With r²SCAN+rVV10, we obtain for a wurtzite-phase Al0.67Sc0.33N (0001) layer between two grounded Ti-terminated TiN (111) contacts (8 cation planes thick, ordered alloy with zigzag chains of the rarer cation, rock-salt TiN strained to fit the film, abrupt single-domain model, with 1 N added for each outermost cation at its top interface, polarized away from the top interface, at the interface that the polarization points toward) (remark: not checked against measurements; the electrode is strained by up to 5.6%; an electrode reconstructed) a d_int (last cation plane of the film to first plane of the electrode) of 2.59 Å, a buckling Δz of the first electrode plane of 0.23 Å, a net Bader charge on the half of the electrode adjacent to the interface of 0.29 e/nm², a mean Bader charge q_Bader of the film's outermost N of -2.23 e and a height of the film's outermost N atom relative to its last cation plane of -0.48 Å.
Calculations on the isolated neutral Ni–Sb diatomic system (b = 0 trajectory on the lowest electronic state found, as a function of relative translational energy) with scalar-relativistic PBE0 (remark: not checked against measurements) yield a minimum interatomic separation R_min in a collision at 1000 eV of 0.623 Å and a minimum interatomic separation R_min in a collision at 3000 eV of 0.4496 Å.
With r2SCAN meta-GGA, we obtain for tetragonal (P42/nmc) HfO2 with Nd on 6.25% of the cation sites and compensating vacancies on 1.56% of the O sites (clamped to the polar phase's (111) plane at 0% biaxial strain, in its own lowest orientation, one quasi-random Hf30Nd2O63 cell) (remark: not checked against measurements; the tetragonal cell is distorted, and is tetragonal only on average; 4f levels left out) a calculated E_gap (counting any defect levels) of 4.81 eV.
Calculations on Mg on Si's site in beta-Si3N4 (P63/m) (charge -2, no free-carrier scattering, 1e20 defects/cm³, averaged over directions) with HSE06 (partly with r²SCAN force constants) + T-matrix and Boltzmann transport (remark: the same calculation in r2SCAN missed its lab check on dopants that give free carriers; this method makes the pure crystal's conductivity far too high) yield a phonon thermal conductivity at 300 K with the defect's mass mismatch but unchanged force constants of 202 W m-1 K-1.
With r2SCAN meta-GGA, we obtain for Sr-Sn co-doped wurtzite GaN with 4.17% Sr and 4.17% Sn on the cation sites (no applied stress, one SQS realization with cell contents Ga44Sr2Sn2N48) (remark: the same calculation in r2SCAN+rVV10 missed its lab check) a basal-plane high-frequency permittivity ε∞,11, 3 ∥ c of 5.60 and an ε∞ parallel to c of 5.75.
Calculations on an O atom (bonded to 2 In and 1 Zn at 1.90 to 2.05 Å) in amorphous mixed oxide of indium, gallium and zinc in the atomic proportions 3:1:2 (pristine structure from quench run 5) with r2SCAN meta-GGA (remark: such values missed their lab check; a learned potential made the glass) yield a C_Q(¹⁷O) of 5.64 MHz and an EFG asymmetry parameter η of 0.17.
With r²SCAN on r²SCAN+rVV10 geometries, we obtain for a surface N atom (bonded to H and 2 Hf, and to Mo of the adsorbate; level with the adsorbate-free surface's top heavy atom) beside the adsorbed product of the step N-H* + MoO2Cl2 → N-MoO2Cl* + HCl on HfO2(001) (monoclinic, aminated, 3.8 bridging NH2 + 3.8 bridging OH per nm²) (surface coverage 0.95 nm⁻²) (remark: the surface is metastable, as it has a lower form; the product may have lower forms) a Bader charge on N in the ground state of -1.47 e and a final-state partial charge on N from Bader analysis, including the charge of the core hole of -1.34 e.
Calculations on attack by H2O2, with retention of its O–O bond, that ruptures the Ge–O bond of a GeCl3-OGeH3 cluster representing GeO2 in aqueous medium (with 3 extra explicit water molecules and 1 M etchant, via an associative route) with ωB97M-V/SMD//B3LYP-D4 (remark: this method missed its lab check; in ωB97M-V/SMD it lies below a neighboring minimum, so is no barrier from that side) yield a ΔG‡ of TS5 measured from the separated reactants (H-transfer step, 25 °C) of 51.7 kJ mol⁻¹ and a Gibbs energy of the sixth transition state relative to the separated reactants (H transfer, 25 °C) of 48.4 kJ/mol.
Calculations on one impact of a neutral 50 eV Ar atom on rearranged form of amorphous SiO2 with F (incident along the normal, aimed at a point 0.1 Å from the middle of the widest gap between the top atoms, on a line that passes 1.84 Å from F 0.5 Å below the top and 1.56 Å from O 1.2 Å below the top, slab at 0 K, depths below the host's highest atom, negative above it) with r²SCAN molecular dynamics (remark: one trajectory, not a mean; a learned potential made the glass) yield a nearest-neighbor distance dNN of the projectile at 254.1 fs of 2.36 Å.
Calculations on cyclo[CH(SiI)CHCHCHCH](ads) → C5H5(ads) + SiI(ads) over Si-terminated NbSi2 (10-12) with harmonic transition-state theory on r²SCAN+rVV10//rev-vdW-DF2 (remark: the same calculation in rev-vdW-DF2 missed its lab check on barriers; the barrier may be too low, as DFT didn't follow the whole path) yield a log10 of the forward rate constant in s⁻¹ at 200 °C of 7.6, a log10 of the forward rate constant in s⁻¹ at 300 °C of 8.7 and a log10 of the forward rate constant in s⁻¹ at 400 °C of 9.6.
With transition-state theory on optB88-vdW//r²SCAN+rVV10, we obtain for the reaction O-H* + HfCl4 → O-HfCl3* + HCl at a full inhibitor layer of aniline (bound by aniline + OH* → C6H6N* + H2O; 4.2 per nm²) on Cu2O(100) with 5.6 bridging OH per 100 Å² (model for the native oxide on copper) (1.43 nm² slab cell, gas phase at 10 Pa) (remark: not checked against measurements; with estimated vibrations) a log10 of the net rate per site in s⁻¹ at 150 °C, ignoring competing reactions of -16.8, a log10 of the net rate per site in s⁻¹ at 250 °C, ignoring competing reactions of -13.6 and a log10 of the net rate per site in s⁻¹ at 350 °C, ignoring competing reactions of -11.4.
Calculations on an O atom (bonded to 1 In, 1 Ga and 2 Zn; to 1 In, 1 Ga and 3 Zn without the defect; 3.41 Å from the defect) at an O vacancy (charge +2; the missing O was bonded to 1 In and 2 Ga; nearest metals Ga at 2.6 Å, In at 2.7 Å, Ga at 2.8 Å, Zn at 3.3 Å and Ga at 3.3 Å) in amorphous In-Ga-Zn oxide (In:Ga:Zn = 2:1:2) with r2SCAN meta-GGA (remark: such values missed their lab check; a learned potential made the glass) yield a C_Q(¹⁷O) of 2.47 MHz and an EFG asymmetry parameter η of 0.51.
With r2SCAN meta-GGA, we obtain for a Zn atom (bonded to 4 O at 1.89 to 2.09 Å) in non-crystalline Ga-Zn oxide of metal composition Ga:Zn = 1:2 (pristine structure from quench run 2) (remark: such values missed their lab check; a learned potential made the glass) a nuclear quadrupole coupling constant C_Q of ⁶⁷Zn of -25.7 MHz and an EFG asymmetry parameter η of 0.89.
Calculations on a 2-atom copper cluster adsorbed on the (2×1)-reconstructed Si(100) surface passivated by one OH and one H per dimer, with all OH aligned on one side of the row (most stable isomer not lying flat on the surface) with r²SCAN+rVV10 (remark: an atom lies within the surface) yield a smallest Cu-Cu separation within the cluster of 2.29 Å, a nearest-neighbor distance to a surface H atom of 1.75 Å, a total Bader charge of the cluster of -0.15 e, a Hirshfeld-partitioned net spin moment on the supported cluster of 0.0 μB and an adhesion energy of the cluster to the support, without cluster relaxation energy (positive = attractive) of 2.66 eV.
Calculations on free-standing wz-GaN(10-10) (bulk space group P6_3mc, thickness of 3 cation layers) (zero adsorbate coverage) with HSE06 on r²SCAN+rVV10 geometries (remark: not checked against measurements) yield a γ_surf (mean of both faces) of 1.76 J/m2, a ΔE vs. bulk WZ (P63mc) of 603.5 meV per cation and a vacuum-level difference ΔE_vac between the two sides (absolute value) of 0.00 eV.
With PW6B95-D3(BJ)//ωB97X-D3(BJ), we obtain for the gas-phase reaction Ru(C2H5)Cp(CO)2 + cyclo[CH2SiH2CH2SiH2] → Ru(CH2SiH2CH2SiH2CH2CH3)Cp(CO)2 (second reactant: a molecular model of a carbosilane ring of two Si; surface modeled: a low-k organosilicate) (remark: not checked against measurements; part of the path wasn't followed, so the barrier may be higher) an enthalpy of the singlet transition state for step 1 of 2 relative to the separated reactants at 298 K of 215.5 kJ mol⁻¹.
Calculations on a V_O centre in the near-interface region of Al2O3 on cation-terminated In0.5Ga0.5As(001) (3.3 Å into the amorphous Al2O3 from interface 2, the lower cation-terminated (001) face of In0.5Ga0.5As against Al2O3, at a site bonded to 3 Al) with TASK (remark: one site in one model; a metastable level in HSE06; the same calculation in HSE06 missed its lab check) yield a +1/0 trap level above the In0.5Ga0.5As valence band edge of 0.37 eV.
With rev-vdW-DF2//r²SCAN+rVV10, we obtain for O2 adsorbed on fluorinated rutile TiO2(110), with 5.2 terminal F and 5.2 bridging F per nm² (coverage 0.87 per nm², intact) (remark: not checked against measurements; depends on the slab's thickness; the surface is metastable, as it has a lower form) an adsorption energy E_ads (negative = exothermic) of -0.08 eV.
Calculations on a Cl atom (in ClMoO2; bonded to Mo) of reacted MoO2Cl2 (split into ClMoO2 (on F, O and Zn) and Cl (on Zn)) on fluorinated wurtzite ZnO(10-10), with 11.9 F per nm² (surface coverage 0.75 nm⁻²) with r²SCAN ΔSCF on r²SCAN+rVV10 geometries (remark: not checked against measurements; the surface is metastable, as it has a lower form; other products may be lower) yield a Cl 2p3/2 core-level shift with respect to Mo-bound Cl in gaseous MoO2Cl2 of -0.74 eV, an initial-state contribution to the chlorine 2p3/2 chemical shift from chlorine bonded to molybdenum in MoO2Cl2 vapour of 0.56 eV and a screening term in ΔEB(Cl 2p3/2) relative to Mo-bound Cl in MoO2Cl2(g) of -1.30 eV.
With HSE06 hybrid DFT, we obtain for C interstitial impurity inside a free-standing octahedral (1T) HfS2 monolayer (remark: the same atoms are lower as another defect; not checked against measurements) a formation energy when neutral (from graphite) of 4.19 eV.
With ωB97M-V with measured sublimation enthalpies, we obtain for the reaction 4 Zn(C2H5)2(g) + RuCl4(g) → Ru(s) + 4 Zn(C2H5)Cl(g) + 4 C2H4(g) + 2 H2(g) (remark: this method missed its lab check) a reaction enthalpy at 298 K of -4.05 eV.
Calculations on the gas-phase reaction Zn(C2H5)Br → Zn(C2H5) + Br with PBE0-D3(BJ) (remark: not checked against measurements) yield an enthalpy of reaction at 298 K of 391.1 kJ mol⁻¹ and an entropy change of the reaction at 298 K and 1 bar of 133 J/(mol K).
Calculations on a C atom (bonded to F and 2 C, and to Ir of the surface; one of 2 alike) of intact adsorbed hexafluorobutadiene on Ir(111)-(2×2)-O (θ = 1/4, fcc sites) (surface coverage 0.98 nm⁻²) with PBEsol ΔSCF on r²SCAN+rVV10 geometries (remark: not checked against measurements; at best metastable, as a reacted form is lower; a bond of the surface opens) yield a core-level C 1s binding-energy shift (relative to C bonded to 2 C and F in gaseous C4F6, after adding the adsorbate-free surface's work function) of -2.04 eV.
With rev-vdW-DF2, we obtain for the BH2OC(CH3)(CHC(CH3)(O)) adsorbate on Mo(110) a length of the longest O-C bond within the adsorbed species of 1.43 Å and a length of the longest C-C bond within the adsorbed species of 1.52 Å.
With r2SCAN meta-GGA, we obtain for an In atom (bonded to 6 O at 2.10 to 2.25 Å) in amorphous mixed oxide of indium, gallium and zinc in the atomic proportions 2:2:1 (pristine structure from quench run 8) (remark: such values missed their lab check, which had only other elements; a learned potential made the glass) a ¹¹⁵In NMR quadrupolar coupling parameter C_Q of 128 MHz and an EFG asymmetry parameter η of 0.30.
Calculations on the gas-phase reaction Sb(NiPr2)3 → Sb(NiPr2)2 + NiPr2 with PBE0-D3(BJ) (remark: not checked against measurements) yield a bond dissociation enthalpy at 298 K of 187.8 kJ mol⁻¹ and a ΔrS(298 K, 1 bar) of 233 J/(mol K).
With ωB97M-V without VV10//ωB97X-D3(BJ), we obtain for gaseous ZnEt2(NHMe2) (name: (dimethylamine)diethylzinc) (remark: not checked against measurements) a mean static electronic polarisability of 17.0 Å³.
With LAK + Boltzmann transport with a constant mean free path, we obtain for Ge4Y3 (No. 63) (r2SCAN-relaxed structure, a < b < c) (remark: the same calculation in r2SCAN missed its lab check) a normal Hall coefficient at 295 K (low field along a, negative for n-type conduction) of 2.18 ×10⁻¹⁰ m³/C, a low-field Hall coefficient R0 for H ∥ b at T = 295 K of 11.4 ×10⁻¹⁰ m³/C, an ordinary part of the weak-field Hall coefficient at 295 K for H//c (RH < 0 if electron-like) of 6.78 ×10⁻¹⁰ m³/C and a low-field ordinary Hall constant at 295 K, averaged over field directions (positive if hole-like) of 6.80 ×10⁻¹⁰ m³/C.
With HSE06 (relaxed in HSE06), we obtain for H interstitial in amorphous In-Zn-O (In:Zn = 1:3) (EF at CBM, ½H2 as reference state, 153-atom structure no. 6) (remark: a learned potential made the glass; the activation energy is too high, to judge by measurements) a formation energy of the most stable site plus percolation barrier for migration, charge +1 of 0.09 eV.
Calculations on the gas-phase reaction NCCHO → NCCO + H with optB88-vdW//PBE0-D3(BJ) (remark: not checked against measurements) yield an enthalpy of reaction at 298 K of 359.8 kJ mol⁻¹.
With ωB97X-D3(BJ), we obtain for the gas-phase abstraction Rh(C2H4)2(acac) + H → Rh(CH3C(O)CHC(CH2)O)(C2H4)2 + H2 (acac: acetylacetonate) a reacting C-H bond length in reactant 1 of 1.10 Å, a C–H Mayer bond order in the first reactant (reacting bond) of 0.96, a Hirshfeld atomic charge on rhodium in reactant 1 of 0.36 e and a q_Hirshfeld(C) at the reaction site in the first reactant of -0.12 e.
Calculations on the reaction in water of the NH2O⁻ anion with the silicon nitride model compound SiF3-N(SiH3)2 to break the Si–N bond (with 3 extra explicit water molecules and 1 M etchant, via an associative route) with ωB97M-V/C-PCM//B3LYP-D4 (remark: this method missed its lab check) yield a complexation free energy at 25 °C (reactant complex minus separated reactants) of 344.7 kJ mol⁻¹, a G(first intermediate, adduct) − G(separated reactants) at 25 °C of -27.0 kJ mol⁻¹, a free energy of the second transition state (Si–O bond formation and hydrogen transfer) with respect to the isolated reactants at 25 °C of -14.1 kJ mol⁻¹, a Gibbs energy ΔG of the 2nd intermediate (addition complex) relative to the infinitely separated reactants at 25 °C of -82.9 kJ mol⁻¹, a ΔG‡ for Si-N bond cleavage via TS3 measured from the separated reactants at 25 °C of -63.8 kJ mol⁻¹ and a G(INT3, adduct) − G(separated reactants) at 25 °C of -99.3 kJ mol⁻¹.